| Compound | Symmetry | Functional | Remark | Highest-frequency Γ mode without LO–TO splitting [cm-1] |
|---|---|---|---|---|
| PtCoFe | Imm2, no. 44 | DFT-PBEsol | without LO-TO splitting | 243 |